Compound; Space group; Case; Functional; Result; measured
Ba4SiGeO8; Pmn21; -; LDA; calculated smallest direct gap 4.278 eV; -
AgAlCs2F6; Fm-3m, cubic; with the lattice vectors of AgTl2AlF6; HSE06; calculated smallest direct gap 5.707 eV; -
CaO2Sr; R-3m, rhombohedral; -4.5% biaxial strain parallel to (11-20); AM05; calculated smallest direct gap 3.295 eV; -
Ge4S2SeTe; P4mm, tetragonal; -; HSE06; "calculated smallest direct gap 0.660 eV; hole mass (harmonic mean over directions) 0.119 m_e"; -
BaLi2O4Ti; I-42m, tetragonal; uniaxial strain ε = +1.5% along [001]; GLLB-SC; calculated smallest direct gap 7.255 eV; -
AlReSn; I4mm, tetragonal; -; HSE06; calculated smallest direct gap 1.531 eV; -
HfSiO4; Pnc2; on the lattice of SiGeO4; PBEsol; calculated smallest direct gap 4.991 eV; -
Ag2BaS4Sn; I222, orthorhombic; uniaxial strain ε = -2.4% along [010]; HSE06; "calculated smallest direct gap 2.115 eV; energy relative to the unstrained cell 1.055 meV/atom; uniaxial stress, positive in tension -0.557 GPa"; -
Al2InO6Sc; P-3m1, trigonal; -; DD-RSH-CAM; calculated smallest direct gap 6.264 eV; -
Nb2O7Sr2; Cmc2_1, orthorhombic; -; r2SCAN50; calculated smallest direct gap 7.502 eV; band gap 4.0 eV (layered perovskite)
TeZn; F-43m, cubic; shear strain of +4.5% between the [001] and [110] directions; DD-r2SCANH; calculated smallest direct gap 2.322 eV; unstrained TeZn (cubic, F-43m): band gap 2.26 eV (300 K)
GePdS4; P2/m, monoclinic; -; B1WC; calculated smallest direct gap 1.622 eV; -
Cl3Si; R-3, rhombohedral; -; HSE06+D3; calculated smallest direct gap 6.593 eV; -
Ge4SiSn; P3m1, trigonal; -; MGGAC; calculated smallest direct gap 0.588 eV; -
N3Na; P4/mmm, tetragonal; -; HSE06@PBE; calculated smallest direct gap 3.772 eV; -
GeS6Se2Sn3; P3m1, trigonal; -; mBEEF; calculated smallest direct gap 1.083 eV; -